Relaxed structures from a DFT study of the etch step (*Ge)(*Si)(*SiH)GeF + HF(g) + H2O(g) → (*Ge)(*Si)GeF2 + *SiH2 + H2O(g) (HF breaking the Ge-Si dimer bond, with H2O as the proton's relay) on Si0.5Ge0.5(100)-(2×1), with one H on each dimer atom

They can include metastable forms, forms that only their symmetry keeps from distorting, and reference structures, such as a clean host or a free molecule. Many lattices were held, and may come from another functional. Learned potentials proposed many of the starting structures, and made any amorphous part.

A slab (2 F, 28 Ge, 26 H, 1 O and 28 Si atoms), relaxed in r2SCAN+rVV10 with the first 32 atoms held:
85
Lattice="11.0667 0 0 0 11.0667 0 0 0 25" pbc="T T F"
H 3.598 0.842 6.015
H 9.121 0.841 6.005
H 4.704 1.916 6.021
H 10.257 1.954 6.036
H 0.807 3.582 6.037
H 6.372 3.599 6.016
H 1.93 4.685 6.029
H 7.483 4.721 6.046
H 9.133 6.326 6.044
H 3.584 6.371 6
H 4.724 7.489 6.036
H 10.237 7.505 6.044
H 0.831 9.102 6.049
H 6.342 9.119 6.042
H 1.928 10.234 6.016
H 7.467 10.225 6.018
Ge 2.767 0 6.959
Ge 8.3 0 6.959
Si 0 2.767 6.959
Ge 5.533 2.767 6.959
Ge 2.767 5.533 6.959
Si 8.3 5.533 6.959
Si 0 8.3 6.959
Si 5.533 8.3 6.959
Si 1.383 1.383 8.343
Ge 6.917 1.383 8.343
Si 4.15 4.15 8.343
Ge 9.683 4.15 8.343
Si 1.383 6.917 8.343
Si 6.917 6.917 8.343
Ge 4.15 9.683 8.343
Ge 9.683 9.683 8.343
Si 2.724 2.802 9.675
Si 0.056 5.508 9.704
Ge 5.531 5.539 9.728
Ge 2.753 8.285 9.746
Si 8.257 8.299 9.689
Si 5.546 11.045 9.72
Ge 0 0.047 9.769
Ge 8.337 2.742 9.791
Ge 4.111 1.378 11
Ge 9.667 6.895 10.988
Si 1.367 4.118 11.134
Si 6.938 4.168 11.061
Si 1.401 9.709 11.074
Si 9.717 1.4 11.242
Ge 4.16 6.932 11.231
Ge 6.906 9.666 11.173
Ge 5.545 2.773 12.362
Si 8.276 5.547 12.366
Ge 11.05 8.325 12.367
Si 2.762 11.056 12.399
Si 0.039 2.762 12.595
Ge 2.728 5.488 12.605
Ge 8.334 11.06 12.643
Si 5.54 8.313 12.66
Si 1.449 1.294 13.869
Ge 6.819 1.431 13.946
Ge 4.233 4.084 13.93
Ge 9.627 4.237 13.862
Si 6.989 6.841 13.856
Ge 1.276 6.961 13.926
Si 9.773 9.609 13.913
Si 4.104 9.788 13.879
Si 6.058 5.085 15.12
Si 10.515 6.049 15.15
Ge 8.794 7.789 15.138
Ge 2.242 8.869 15.098
Si 0.474 10.595 15.1
Si 4.997 0.471 15.165
Ge 3.274 2.205 15.158
Ge 7.767 3.324 15.165
H 5.379 0.071 16.545
H 5.707 5.49 16.511
H 10.864 5.645 16.543
H 0.057 10.956 16.484
H 2.88 2.665 16.579
H 8.182 2.984 16.619
H 8.367 8.165 16.573
F 2.691 8.326 16.711
F 2.618 0.091 17.411
H 2 0.696 17.819
H 0.056 1.578 18.087
H 1.161 2.642 18.102
O 0.944 1.757 18.418

A slab (2 F, 28 Ge, 26 H, 1 O and 28 Si atoms), relaxed in r2SCAN+rVV10 with the first 32 atoms held:
85
Lattice="11.0667 0 0 0 11.0667 0 0 0 25" pbc="T T F"
H 3.598 0.842 6.015
H 9.121 0.841 6.005
H 4.704 1.916 6.021
H 10.257 1.954 6.036
H 0.807 3.582 6.037
H 6.372 3.599 6.016
H 1.93 4.685 6.029
H 7.483 4.721 6.046
H 9.133 6.326 6.044
H 3.584 6.371 6
H 4.724 7.489 6.036
H 10.237 7.505 6.044
H 0.831 9.102 6.049
H 6.342 9.119 6.042
H 1.928 10.234 6.016
H 7.467 10.225 6.018
Ge 2.767 0 6.959
Ge 8.3 0 6.959
Si 0 2.767 6.959
Ge 5.533 2.767 6.959
Ge 2.767 5.533 6.959
Si 8.3 5.533 6.959
Si 0 8.3 6.959
Si 5.533 8.3 6.959
Si 1.383 1.383 8.343
Ge 6.917 1.383 8.343
Si 4.15 4.15 8.343
Ge 9.683 4.15 8.343
Si 1.383 6.917 8.343
Si 6.917 6.917 8.343
Ge 4.15 9.683 8.343
Ge 9.683 9.683 8.343
Si 2.73 2.789 9.671
Si 0.052 5.524 9.704
Ge 5.531 5.539 9.731
Ge 2.755 8.281 9.748
Si 8.272 8.292 9.685
Si 5.53 11.051 9.718
Ge 11.062 0.05 9.77
Ge 8.333 2.745 9.791
Ge 4.096 1.367 11.03
Ge 9.687 6.918 11.022
Si 1.369 4.116 11.096
Si 6.939 4.171 11.067
Si 1.405 9.709 11.07
Ge 6.903 9.659 11.129
Si 9.713 1.405 11.242
Ge 4.157 6.927 11.239
Ge 5.532 2.782 12.367
Si 8.284 5.551 12.37
Ge 0.008 8.373 12.42
Si 2.725 11.039 12.437
Si 0.053 2.788 12.565
Ge 2.736 5.439 12.588
Si 5.576 8.31 12.635
Ge 8.299 11.049 12.599
Si 1.427 1.331 13.863
Ge 6.821 1.432 13.924
Ge 9.632 4.23 13.855
Si 6.991 6.826 13.865
Ge 1.242 6.88 13.902
Si 9.723 9.644 13.914
Si 4.172 9.818 13.852
Ge 4.234 4.068 13.963
Ge 7.778 3.309 15.149
Si 6.075 5.064 15.133
Ge 8.784 7.798 15.141
Ge 2.896 8.202 15.079
Si 11.042 0.033 15.187
Si 5.004 0.5 15.177
Ge 3.246 2.206 15.196
Si 10.487 6.037 15.178
F 4.128 7.04 15.59
H 10.14 0.957 15.933
H 0.745 10.305 16.171
H 5.429 0.064 16.534
H 2.835 2.64 16.611
H 8.199 2.952 16.593
H 5.808 5.4 16.555
H 10.858 5.645 16.566
H 8.357 8.167 16.578
F 2.383 8.643 16.717
H 2.598 10.255 17.503
O 2.705 0.141 17.649
H 3.365 0.215 18.344

A slab (2 F, 28 Ge, 26 H, 1 O and 28 Si atoms), relaxed in r2SCAN+rVV10 with the first 32 atoms held:
85
Lattice="11.0667 0 0 0 11.0667 0 0 0 25" pbc="T T F"
H 3.598 0.842 6.015
H 9.121 0.841 6.005
H 4.704 1.916 6.021
H 10.257 1.954 6.036
H 0.807 3.582 6.037
H 6.372 3.599 6.016
H 1.93 4.685 6.029
H 7.483 4.721 6.046
H 9.133 6.326 6.044
H 3.584 6.371 6
H 4.724 7.489 6.036
H 10.237 7.505 6.044
H 0.831 9.102 6.049
H 6.342 9.119 6.042
H 1.928 10.234 6.016
H 7.467 10.225 6.018
Ge 2.767 0 6.959
Ge 8.3 0 6.959
Si 0 2.767 6.959
Ge 5.533 2.767 6.959
Ge 2.767 5.533 6.959
Si 8.3 5.533 6.959
Si 0 8.3 6.959
Si 5.533 8.3 6.959
Si 1.383 1.383 8.343
Ge 6.917 1.383 8.343
Si 4.15 4.15 8.343
Ge 9.683 4.15 8.343
Si 1.383 6.917 8.343
Si 6.917 6.917 8.343
Ge 4.15 9.683 8.343
Ge 9.683 9.683 8.343
Si 2.722 2.808 9.671
Si 0.055 5.514 9.707
Ge 5.529 5.534 9.727
Ge 2.749 8.28 9.746
Si 8.265 8.298 9.689
Si 5.552 11.045 9.718
Ge 11.062 0.045 9.768
Ge 8.332 2.74 9.793
Ge 4.117 1.387 10.984
Ge 9.672 6.9 11.003
Si 1.363 4.121 11.135
Si 6.934 4.165 11.066
Si 1.392 9.7 11.071
Si 9.714 1.398 11.243
Ge 4.151 6.918 11.228
Ge 6.916 9.664 11.171
Ge 5.535 2.774 12.371
Si 8.275 5.542 12.365
Ge 11.053 8.331 12.404
Si 2.762 11.064 12.358
Si 0.033 2.767 12.587
Ge 2.723 5.479 12.624
Si 5.547 8.296 12.632
Ge 8.345 11.053 12.657
Si 1.447 1.285 13.828
Si 6.986 6.837 13.846
Si 4.116 9.788 13.809
Ge 6.824 1.433 13.944
Ge 9.627 4.239 13.865
Ge 4.222 4.07 13.959
Ge 1.268 6.94 13.968
Si 9.77 9.606 13.964
Ge 2.262 8.9 15.036
Si 4.989 0.453 15.125
Si 6.058 5.083 15.119
Si 0.492 10.618 15.113
Ge 3.249 2.172 15.156
Ge 7.767 3.323 15.171
Si 10.489 6.041 15.186
Ge 8.77 7.776 15.162
H 5.34 0.021 16.508
H 5.713 5.5 16.51
H 0.217 11.044 16.511
H 2.821 2.515 16.6
H 8.176 2.983 16.623
H 10.833 5.596 16.563
H 8.28 8.138 16.575
F 2.915 8.527 16.685
F 10.917 8.375 17.283
H 0.472 7.855 17.822
H 2.308 7.535 17.92
O 1.625 7.102 18.474
H 1.802 7.381 19.378

A slab (2 F, 28 Ge, 26 H, 1 O and 28 Si atoms), relaxed in r2SCAN+rVV10 with the first 32 atoms held:
85
Lattice="11.0667 0 0 0 11.0667 0 0 0 25" pbc="T T F"
H 3.598 0.842 6.015
H 9.121 0.841 6.005
H 4.704 1.916 6.021
H 10.257 1.954 6.036
H 0.807 3.582 6.037
H 6.372 3.599 6.016
H 1.93 4.685 6.029
H 7.483 4.721 6.046
H 9.133 6.326 6.044
H 3.584 6.371 6
H 4.724 7.489 6.036
H 10.237 7.505 6.044
H 0.831 9.102 6.049
H 6.342 9.119 6.042
H 1.928 10.234 6.016
H 7.467 10.225 6.018
Ge 2.767 0 6.959
Ge 8.3 0 6.959
Si 0 2.767 6.959
Ge 5.533 2.767 6.959
Ge 2.767 5.533 6.959
Si 8.3 5.533 6.959
Si 0 8.3 6.959
Si 5.533 8.3 6.959
Si 1.383 1.383 8.343
Ge 6.917 1.383 8.343
Si 4.15 4.15 8.343
Ge 9.683 4.15 8.343
Si 1.383 6.917 8.343
Si 6.917 6.917 8.343
Ge 4.15 9.683 8.343
Ge 9.683 9.683 8.343
Si 2.725 2.8 9.674
Si 0.056 5.508 9.704
Ge 5.535 5.536 9.728
Ge 2.754 8.282 9.747
Si 8.257 8.3 9.687
Si 5.547 11.045 9.72
Ge 0 0.047 9.768
Ge 8.336 2.741 9.792
Ge 4.114 1.379 11.001
Ge 9.663 6.893 10.986
Si 1.367 4.113 11.132
Si 6.938 4.164 11.066
Si 1.402 9.709 11.071
Si 9.718 1.4 11.243
Ge 4.164 6.928 11.229
Ge 6.909 9.667 11.173
Ge 5.542 2.773 12.37
Si 8.278 5.543 12.368
Ge 11.045 8.328 12.361
Si 2.762 11.057 12.396
Si 0.041 2.759 12.597
Ge 2.74 5.474 12.6
Ge 8.335 11.062 12.647
Si 5.545 8.31 12.656
Si 1.46 1.296 13.87
Ge 4.228 4.072 13.945
Ge 9.628 4.232 13.865
Si 6.99 6.838 13.857
Ge 1.272 6.943 13.902
Si 9.778 9.612 13.919
Si 4.117 9.794 13.871
Ge 6.819 1.433 13.95
Ge 2.231 8.868 15.036
Si 6.058 5.082 15.121
Si 10.518 6.046 15.148
Ge 8.798 7.787 15.135
Si 0.477 10.606 15.107
Si 4.993 0.478 15.171
Ge 3.261 2.207 15.189
Ge 7.769 3.323 15.173
H 5.392 0.057 16.539
H 5.708 5.494 16.511
H 10.878 5.654 16.54
H 0.108 10.949 16.507
H 2.843 2.646 16.6
H 8.181 2.984 16.625
H 8.374 8.162 16.573
F 2.681 8.277 16.683
F 2.667 0.215 17.421
H 2.408 10.627 18.091
H 2.203 8.774 18.259
O 2.046 9.428 18.969
H 1.11 9.372 19.182

A slab (2 F, 28 Ge, 26 H, 1 O and 28 Si atoms), relaxed in r2SCAN+rVV10 with the first 32 atoms held:
85
Lattice="11.0667 0 0 0 11.0667 0 0 0 25" pbc="T T F"
H 3.598 0.842 6.015
H 9.121 0.841 6.005
H 4.704 1.916 6.021
H 10.257 1.954 6.036
H 0.807 3.582 6.037
H 6.372 3.599 6.016
H 1.93 4.685 6.029
H 7.483 4.721 6.046
H 9.133 6.326 6.044
H 3.584 6.371 6
H 4.724 7.489 6.036
H 10.237 7.505 6.044
H 0.831 9.102 6.049
H 6.342 9.119 6.042
H 1.928 10.234 6.016
H 7.467 10.225 6.018
Ge 2.767 0 6.959
Ge 8.3 0 6.959
Si 0 2.767 6.959
Ge 5.533 2.767 6.959
Ge 2.767 5.533 6.959
Si 8.3 5.533 6.959
Si 0 8.3 6.959
Si 5.533 8.3 6.959
Si 1.383 1.383 8.343
Ge 6.917 1.383 8.343
Si 4.15 4.15 8.343
Ge 9.683 4.15 8.343
Si 1.383 6.917 8.343
Si 6.917 6.917 8.343
Ge 4.15 9.683 8.343
Ge 9.683 9.683 8.343
Si 2.723 2.807 9.671
Si 0.054 5.515 9.706
Ge 5.531 5.535 9.728
Ge 2.75 8.28 9.747
Si 8.262 8.298 9.688
Si 5.554 11.044 9.717
Ge 11.064 0.046 9.768
Ge 8.333 2.739 9.793
Ge 4.12 1.386 10.983
Ge 9.671 6.902 11
Si 1.365 4.124 11.132
Si 6.936 4.165 11.066
Si 1.392 9.7 11.07
Si 9.713 1.397 11.243
Ge 4.155 6.919 11.229
Ge 6.915 9.663 11.171
Ge 5.532 2.779 12.371
Si 8.281 5.538 12.365
Ge 11.044 8.337 12.399
Si 2.771 11.058 12.356
Si 0.038 2.766 12.582
Ge 2.723 5.484 12.621
Si 5.55 8.297 12.637
Ge 8.343 11.05 12.655
Si 1.457 1.286 13.815
Si 6.995 6.833 13.845
Si 4.109 9.778 13.82
Ge 6.825 1.433 13.937
Ge 9.641 4.241 13.869
Ge 4.223 4.076 13.961
Ge 1.276 6.959 13.951
Si 9.769 9.616 13.969
Si 4.983 0.459 15.112
Si 6.058 5.09 15.126
Ge 2.255 8.898 15.065
Si 0.498 10.629 15.099
Ge 3.245 2.179 15.157
Ge 7.768 3.328 15.158
Si 10.511 6.05 15.178
Ge 8.78 7.776 15.157
H 0.24 0.009 16.493
H 5.339 0.031 16.503
H 5.724 5.5 16.519
H 2.816 2.509 16.603
H 8.177 2.976 16.619
H 10.856 5.635 16.566
H 8.282 8.096 16.577
F 2.795 8.519 16.702
O 8.349 11.029 16.902
H 8.442 0.916 17.023
H 7.406 10.849 17.005
H 9.422 9.992 17.634
F 10.051 9.368 17.968

A slab (2 F, 28 Ge, 26 H, 1 O and 28 Si atoms), relaxed in r2SCAN+rVV10 with the first 32 atoms held:
85
Lattice="11.0667 0 0 0 11.0667 0 0 0 25" pbc="T T F"
H 3.598 0.842 6.015
H 9.121 0.841 6.005
H 4.704 1.916 6.021
H 10.257 1.954 6.036
H 0.807 3.582 6.037
H 6.372 3.599 6.016
H 1.93 4.685 6.029
H 7.483 4.721 6.046
H 9.133 6.326 6.044
H 3.584 6.371 6
H 4.724 7.489 6.036
H 10.237 7.505 6.044
H 0.831 9.102 6.049
H 6.342 9.119 6.042
H 1.928 10.234 6.016
H 7.467 10.225 6.018
Ge 2.767 0 6.959
Ge 8.3 0 6.959
Si 0 2.767 6.959
Ge 5.533 2.767 6.959
Ge 2.767 5.533 6.959
Si 8.3 5.533 6.959
Si 0 8.3 6.959
Si 5.533 8.3 6.959
Si 1.383 1.383 8.343
Ge 6.917 1.383 8.343
Si 4.15 4.15 8.343
Ge 9.683 4.15 8.343
Si 1.383 6.917 8.343
Si 6.917 6.917 8.343
Ge 4.15 9.683 8.343
Ge 9.683 9.683 8.343
Si 2.724 2.802 9.674
Si 0.056 5.508 9.704
Ge 5.531 5.539 9.729
Ge 2.753 8.284 9.747
Si 8.257 8.299 9.688
Si 5.546 11.045 9.72
Ge 0 0.047 9.768
Ge 8.336 2.741 9.791
Ge 4.11 1.376 10.999
Ge 9.666 6.894 10.988
Si 1.367 4.117 11.133
Si 6.938 4.167 11.062
Si 1.401 9.709 11.073
Si 9.718 1.401 11.242
Ge 4.161 6.931 11.231
Ge 6.906 9.665 11.173
Ge 5.542 2.774 12.361
Si 8.276 5.545 12.367
Ge 11.049 8.326 12.364
Si 2.763 11.054 12.399
Si 0.04 2.762 12.596
Ge 2.729 5.486 12.603
Ge 8.334 11.061 12.641
Si 5.541 8.313 12.66
Si 1.451 1.292 13.869
Ge 6.818 1.431 13.943
Ge 4.23 4.084 13.932
Ge 9.628 4.236 13.863
Si 6.989 6.839 13.857
Ge 1.275 6.959 13.918
Si 9.773 9.609 13.912
Si 4.105 9.787 13.879
Si 6.057 5.083 15.12
Si 10.517 6.049 15.148
Ge 8.795 7.788 15.136
Ge 2.242 8.863 15.094
Si 0.476 10.592 15.098
Si 5 0.471 15.164
Ge 3.274 2.204 15.16
Ge 7.767 3.321 15.164
H 5.386 0.07 16.542
H 5.704 5.487 16.511
H 10.868 5.65 16.542
H 0.062 10.956 16.483
H 2.873 2.66 16.58
H 8.182 2.979 16.617
H 8.371 8.168 16.572
F 2.692 8.319 16.707
F 2.654 0.07 17.379
H 2.043 0.651 17.833
H 0.117 1.491 18.147
H 1.208 2.566 18.226
O 0.997 1.666 18.5

A slab (2 F, 28 Ge, 24 H and 28 Si atoms), relaxed in r2SCAN+rVV10 with the first 32 atoms held:
82
Lattice="11.0667 0 0 0 11.0667 0 0 0 25" pbc="T T F"
H 3.598 0.842 6.015
H 9.121 0.841 6.006
H 4.704 1.916 6.021
H 10.257 1.954 6.036
H 0.807 3.582 6.037
H 6.372 3.599 6.017
H 1.93 4.685 6.029
H 7.483 4.721 6.046
H 9.133 6.326 6.044
H 3.584 6.371 6
H 4.724 7.488 6.036
H 10.237 7.505 6.044
H 0.831 9.102 6.049
H 6.342 9.119 6.042
H 1.928 10.234 6.017
H 7.467 10.225 6.018
Ge 2.767 0 6.959
Ge 8.3 0 6.959
Si 0 2.767 6.959
Ge 5.533 2.767 6.959
Ge 2.767 5.533 6.959
Si 8.3 5.533 6.959
Si 0 8.3 6.959
Si 5.533 8.3 6.959
Si 1.383 1.383 8.343
Ge 6.917 1.383 8.343
Si 4.15 4.15 8.343
Ge 9.683 4.15 8.343
Si 1.383 6.917 8.343
Si 6.917 6.917 8.343
Ge 4.15 9.683 8.343
Ge 9.683 9.683 8.343
Si 2.729 2.792 9.672
Si 0.05 5.528 9.706
Ge 5.534 5.533 9.731
Ge 2.757 8.276 9.748
Si 8.276 8.291 9.685
Si 5.532 11.053 9.721
Ge 11.06 0.049 9.768
Ge 8.33 2.744 9.793
Ge 4.095 1.371 11.032
Ge 9.687 6.92 11.032
Si 1.371 4.123 11.098
Si 6.935 4.167 11.076
Si 1.399 9.702 11.062
Ge 6.913 9.661 11.126
Si 9.712 1.404 11.242
Ge 4.161 6.918 11.237
Ge 5.53 2.776 12.386
Si 8.282 5.549 12.375
Ge 0.015 8.371 12.431
Si 2.721 11.031 12.419
Si 0.051 2.791 12.557
Ge 2.734 5.444 12.599
Si 5.585 8.303 12.618
Ge 8.31 11.043 12.611
Si 1.422 1.323 13.842
Si 4.176 9.803 13.813
Ge 6.832 1.431 13.94
Ge 9.634 4.23 13.859
Si 6.991 6.829 13.868
Ge 1.256 6.894 13.921
Si 9.738 9.641 13.936
Ge 4.233 4.074 13.983
Si 6.073 5.076 15.149
Ge 2.888 8.255 15.095
Si 10.986 0.112 15.194
Si 5.004 0.473 15.15
Ge 3.245 2.179 15.174
Ge 7.777 3.318 15.161
Si 10.494 6.036 15.18
Ge 8.787 7.792 15.15
H 10.014 1.109 15.735
F 4.083 7.1 15.7
H 0.621 10.55 16.339
H 5.354 0.028 16.528
H 2.823 2.515 16.62
H 8.201 2.963 16.604
H 5.804 5.422 16.568
H 10.857 5.638 16.568
H 8.355 8.156 16.586
F 2.334 8.899 16.625

A slab (2 F, 28 Ge, 24 H and 28 Si atoms), relaxed in r2SCAN+rVV10 with the first 32 atoms held:
82
Lattice="11.0667 0 0 0 11.0667 0 0 0 25" pbc="T T F"
H 3.598 0.842 6.015
H 9.121 0.841 6.005
H 4.704 1.916 6.021
H 10.257 1.954 6.036
H 0.807 3.582 6.037
H 6.372 3.599 6.016
H 1.93 4.685 6.029
H 7.483 4.721 6.046
H 9.133 6.326 6.044
H 3.584 6.371 6
H 4.724 7.489 6.036
H 10.237 7.505 6.044
H 0.831 9.102 6.049
H 6.342 9.119 6.042
H 1.928 10.234 6.016
H 7.467 10.225 6.018
Ge 2.767 0 6.959
Ge 8.3 0 6.959
Si 0 2.767 6.959
Ge 5.533 2.767 6.959
Ge 2.767 5.533 6.959
Si 8.3 5.533 6.959
Si 0 8.3 6.959
Si 5.533 8.3 6.959
Si 1.383 1.383 8.343
Ge 6.917 1.383 8.343
Si 4.15 4.15 8.343
Ge 9.683 4.15 8.343
Si 1.383 6.917 8.343
Si 6.917 6.917 8.343
Ge 4.15 9.683 8.343
Ge 9.683 9.683 8.343
Si 2.729 2.792 9.671
Si 0.051 5.528 9.706
Ge 5.535 5.533 9.729
Ge 2.757 8.275 9.748
Si 8.277 8.291 9.684
Si 5.532 11.052 9.72
Ge 11.061 0.049 9.768
Ge 8.33 2.744 9.792
Ge 4.093 1.368 11.03
Ge 9.688 6.921 11.031
Si 1.372 4.124 11.098
Si 6.936 4.167 11.074
Si 1.399 9.702 11.062
Ge 6.911 9.659 11.126
Si 9.712 1.404 11.24
Ge 4.163 6.918 11.236
Ge 5.528 2.778 12.38
Si 8.284 5.549 12.374
Ge 0.015 8.373 12.431
Si 2.721 11.03 12.421
Si 0.052 2.791 12.554
Ge 2.734 5.446 12.601
Si 5.585 8.302 12.62
Ge 8.309 11.042 12.607
Si 1.421 1.325 13.841
Si 4.177 9.803 13.817
Ge 6.83 1.431 13.932
Ge 9.637 4.231 13.856
Si 6.994 6.829 13.868
Ge 1.259 6.898 13.925
Si 9.736 9.643 13.934
Ge 4.235 4.074 13.981
Si 6.078 5.072 15.146
Ge 2.894 8.253 15.105
Si 10.999 0.101 15.195
Si 5.004 0.475 15.151
Ge 3.245 2.181 15.173
Ge 7.781 3.313 15.156
Si 10.495 6.037 15.179
Ge 8.788 7.793 15.15
F 4.092 7.096 15.702
H 10.044 1.085 15.784
H 0.661 10.506 16.305
H 5.359 0.034 16.528
H 2.824 2.517 16.62
H 8.205 2.954 16.598
H 5.807 5.418 16.564
H 10.855 5.636 16.567
H 8.355 8.157 16.586
F 2.349 8.884 16.641
